Task: estimate the r²SCAN+rVV10 result for an unsupported 6-cation-layer HfO2 (100) slab cleaved from the monoclinic P21/c phase (ε∥ = -1.5% (biaxial), no surface passivation) (remark: this method missed its lab check).
Answer: cation layer 1–2 spacing change vs. bulk (layer 1 at surface, avg. of both sides) -2.0 %, cation layer 2–3 spacing change vs. bulk (layer 1 at surface, avg. of both sides) 0.2 % and cation layer 3–4 spacing change vs. bulk (layer 1 at surface, avg. of both sides) -0.3 %

Task: estimate the r²SCAN+rVV10 result for a freestanding (11-20)-oriented α-Al2O3 (corundum structure, R-3c) film 6 cation layers thick (HCl adsorbed on both surfaces at 2 per 36 Å² each, indexed to lattice parameters 4.8, 4.8 and 13.0 Å) (remark: not checked against measurements).
Answer: cation layer 1–2 spacing change vs. bulk (layer 1 at surface, avg. of both sides) 0.8 %, cation layer 2–3 spacing change vs. bulk (layer 1 at surface, avg. of both sides) 0.1 % and cation layer 3–4 spacing change vs. bulk (layer 1 at surface, avg. of both sides) 0.0 %

Q: What does r²SCAN+rVV10 give for a polar o-phase (Pca21) Hf0.5Zr0.5O2 (101) film with 8 layers of metal ions and vacuum on both sides (polar axis along c, alternating Hf and Zr planes, 3 H2O adsorbed per 37 Å² surface cell on each side) (remark: not checked against measurements; it may have no barrier to the lower form; only metastable)?
A: The cation interlayer relaxation Δd_1,2 vs. bulk (counted from the P+ surface) is -12.9 %, the cation interlayer relaxation Δd_2,3 vs. bulk (counted from the P+ surface) is 4.7 %, the cation interlayer relaxation Δd_3,4 vs. bulk (counted from the P+ surface) is 1.0 %, the cation interlayer relaxation Δd_4,5 vs. bulk (counted from the P+ surface) is 0.5 %, the cation interlayer relaxation Δd_5,6 vs. bulk (counted from the P+ surface) is 1.5 % and the cation interlayer relaxation Δd_6,7 vs. bulk (counted from the P+ surface) is 0.0 %.

Task: estimate the r²SCAN+rVV10 result for a free-standing (001) film of 6 cation layers cut from tetragonal (P42/nmc) ZrO2 (indexed on a 3.6 × 3.6 × 5.2 Å cell, with 2 × (O added as a peroxide) on each face per 26 Å² cell) (remark: not checked against measurements).
Answer: cation layer 1–2 spacing change vs. bulk (layer 1 at surface, avg. of both sides) -1.7 %, cation layer 2–3 spacing change vs. bulk (layer 1 at surface, avg. of both sides) 0.1 % and cation layer 3–4 spacing change vs. bulk (layer 1 at surface, avg. of both sides) 0.0 %

Q: What does r²SCAN+rVV10 give for an unsupported ultrathin film of rutile-phase GeO2 (P42/mnm) consisting of 7 cation planes parallel to (001) (bare surfaces) (remark: this method missed its lab check)?
A: The cation layer 1–2 spacing change vs. bulk (layer 1 at surface, avg. of both sides) is -24.1 %, the cation layer 2–3 spacing change vs. bulk (layer 1 at surface, avg. of both sides) is 13.9 % and the cation layer 3–4 spacing change vs. bulk (layer 1 at surface, avg. of both sides) is -3.2 %.

Task: estimate the r²SCAN+rVV10 result for a free-standing (11-20) film of 10 cation layers cut from wurtzite (P63mc) AlN (at +2% biaxial strain, bare) (remark: this method missed its lab check).
Answer: cation layer 1–2 spacing change vs. bulk (layer 1 at surface, avg. of both sides) -16.8 %, cation layer 2–3 spacing change vs. bulk (layer 1 at surface, avg. of both sides) 4.4 %, cation layer 3–4 spacing change vs. bulk (layer 1 at surface, avg. of both sides) -1.1 %, cation layer 4–5 spacing change vs. bulk (layer 1 at surface, avg. of both sides) 0.4 % and cation layer 5–6 spacing change vs. bulk (layer 1 at surface, avg. of both sides) -0.2 %

Q: What does r²SCAN+rVV10 give for the 16-cation-layer free-standing (210) slab of NaCl-type MgO (Fm-3m) (2×1 in-plane cell, uptake of 2 H2O per face per 39 Å²) (remark: not checked against measurements)?
A: The cation layer 1–2 spacing change vs. bulk (layer 1 at surface, avg. of both sides) is -23.9 %, the cation layer 2–3 spacing change vs. bulk (layer 1 at surface, avg. of both sides) is 15.0 %, the cation layer 3–4 spacing change vs. bulk (layer 1 at surface, avg. of both sides) is -1.7 %, the cation layer 4–5 spacing change vs. bulk (layer 1 at surface, avg. of both sides) is -1.2 %, the cation layer 5–6 spacing change vs. bulk (layer 1 at surface, avg. of both sides) is 0.2 % and the cation layer 6–7 spacing change vs. bulk (layer 1 at surface, avg. of both sides) is 0.8 %.

Task: estimate the r²SCAN+rVV10 result for a free-standing (01-11) film of 6 cation layers cut from hexagonal (P-3m1) La2O3 (clean surfaces, biaxial strain ε = -2%, indices of the 3.9 × 3.9 × 6.1 Å bulk cell) (remark: this method missed its lab check).
Answer: cation layer 1–2 spacing change vs. bulk (layer 1 at surface, avg. of both sides) -1.8 %, cation layer 2–3 spacing change vs. bulk (layer 1 at surface, avg. of both sides) 1.4 % and cation layer 3–4 spacing change vs. bulk (layer 1 at surface, avg. of both sides) -0.7 %